crystal & space group & case & method & result \\
\hline
V3WAl2C2 (11-20) surface & P3m1 & 4.4 Å slab & DFT-PBEsol & E_vac − EF 4.11 eV \\
Ba2MgPd4In3 & C222 & Sr substituting for Ba, 1 in 6 & DFT-HSE06 & substitution energy -0.01 eV \\